First-principles data

the indium gallium aluminum oxide InGa₂AlO₆ (#146) (biaxially strained by +1% in the (0001) plane) was studied in mBJ (remark: doubtful), where its reciprocal of the direction-averaged inverse hole effective mass equals 2.063 m0. Within PET-OMat-S (machine-learned potential), intermetallic VAl (#187) (biaxially strained by +1.5% in the (0001) plane) is found to have a lowest zone-center optical phonon frequency (negative if imaginary) of 200.2 cm-1. Within PBEsol, the magnesium zinc oxide MgZn₄O₅ (#186) is found to have a reciprocal of the direction-averaged inverse hole effective mass of 0.828 m0 and a total energy minus that of the P3m1 configuration in which 20% of pairs are unlike of 0.166 meV/atom. Within PET-OMat-S (machine-learned potential), the ruthenium iridium silicide RuIrSi₄ (#166) is found to have a bulk modulus K of 174 GPa.